Simulation summary

AlGa₄InP₆ in R3, no. 146 (biaxially strained by +2% in the (0001) plane, cell otherwise fixed) was studied in HSE06@PBE, where its calculated band gap equals 1.78 eV. Pb3HgSeTe3 in R3m was studied in GGA-PBE, where its effective mass of electrons equals 0.43 m_0. ordered Sn₀.₃₇₅Ge₀.₆₂₅ in Cm, no. 8 (applied [010]–[100] shear of +2.25%) was studied in LAK, where its density of states N(E) averaged over approximately EF ± 0.2 eV equals 0.081 states/eV per atom. Within GGA-PBEsol, ordered In₀.₅Ga₀.₅TlSe₂ in P2/m, no. 10 ((001)-plane biaxial strain: +1%) is found to have a V/N of 25.3 Å^3/atom.